Formula & Space group & Theory & Result \\
\hline
intermetallic Ca₃Ni₇Pd₂ & R3̄m, rhombohedral & r2SCAN with spin–orbit coupling & anisotropy constant K -0.12 MJ/m³; magnetic anisotropy energy (MAE) -0.019 meV per magnetic atom; spin-only saturation magnetization μ₀M_s 0.18 T \\
FrTa(AsO₄)₂ & C2/m, monoclinic & DFT (r2SCAN) & electron density-of-states effective mass 2.2 m₀; effective DOS Nc (T = 300 K) 8.1e+19 cm^-3; energy separation to the next conduction band 0.68 eV; effective mass of a hole (m*h) 5.5 m₀; DOS effective mass m*_DOS (holes) 6.1 m₀; effective density of states for holes at T = 300 K 3.8e+20 cm^-3 \\
V2NiB2 & P4/mbm & DFT (r2SCAN) & Vzz(V) 2.14 ×10²¹ V/m²; V-site field-gradient asymmetry parameter 0.75; magnitude of CQ(V) 2.69 MHz; V NQR frequency ν_NQR (highest line) 0.542 MHz; Vzz(Ni) -1.81 ×10²¹ V/m²; Ni-site field-gradient asymmetry parameter 0.00 \\
Cu3As4O6F6 & Cm & DFT (r2SCAN) & mh* along a 2.2 m₀; effective mass of holes along c* 8.2 m₀; b-axis hole mass mh,b 9.1 m₀ \\
intermetallic YMg₅Rh & Cmcm, orthorhombic & DFT (r2SCAN) & cell volume per atom 21.7 A^3/atom \\
NaNb3Cl8 & R-3m & DFT (r2SCAN) & cell volume per atom 23.6 A^3/atom \\
intermetallic MgNi₂Bi₄ & Cmcm, orthorhombic & r2SCAN+rVV10 & Vzz(Mg) -2.90 ×10²¹ V/m²; Mg-site field-gradient asymmetry parameter 0.24; magnitude of CQ(Mg) 14.0 MHz; Mg NQR frequency ν_NQR (highest line) 4.15 MHz \\
C₂H₇K₂NO₁₃V₂ & P1̄, triclinic & r2SCAN+U+rVV10 & electron density-of-states effective mass 16 m₀; effective DOS Nc (T = 300 K) 1.6e+21 cm^-3; energy separation to the next conduction band 0.04 eV; DOS effective mass m*_DOS (holes) 23 m₀; effective density of states for holes at T = 300 K 2.8e+21 cm^-3; energy separation between the two highest valence bands 0.00 eV \\
yttrium cadmium phosphide (YCd₃P₃) & P6₃/mmc, hexagonal & r2SCAN with spin–orbit coupling & valence-band spin-splitting energy 0.00 meV; valence-band linear Rashba/Dresselhaus spin-splitting coefficient 0.00 eV Å; energy separation of the spin-split conduction bands 0.00 meV; conduction-band spin-splitting coefficient α 0.00 eV Å \\
RbUOCl₄ & C2/m, monoclinic & r2SCAN+rVV10 & formation energy -2.47 eV atom⁻¹ \\
intermetallic Sc₂Au₃Al & P3̄m1, trigonal & DFT (r2SCAN) & elastic tensor component C11 171 GPa; elastic tensor component C12 104 GPa; elastic tensor component C13 87.7 GPa; elastic tensor component C33 178 GPa; elastic tensor component C44 17.4 GPa; elastic tensor component C14 5.2 GPa \\
intermetallic Sr₃IrZn₂ & Pnma, orthorhombic & DFT (r2SCAN) & occupation n_5d per Ir atom 8.8; occupied Ir 5d band center relative to the Fermi level -2.15 eV; occupation n_3d per Zn atom 10; occupied Zn 3d band center relative to the Fermi level -7.35 eV \\